First-principles data

crystal  space group  method  density of states at the Fermi level [per eV per atom]
Y₃Co₂Ga  P4/mmm  r2SCAN  0.42
YFe₂AlC  Cmcm  r2SCAN  0.34
BaSrNiGa  R3m  r2SCAN+rVV10  1.17
Ru2VIn  P4/mmm  r2SCAN  0.46
Zr2CoIr  Amm2  r2SCAN  0.70
La₄CoSn₂  P2₁/m  r2SCAN  0.51
InSnTe₂  R-3m  r2SCAN+rVV10  0.43
La₅Cu₆  Cmmm  r2SCAN  0.74
ZrPd₄Sn  Cmmm  r2SCAN  0.41
YFe₆Al₆  Immm  r2SCAN  0.45
Ca₃Ga₂Sn₄  C2/m  r2SCAN  0.36
TaFeB2  Pnma  r2SCAN  0.18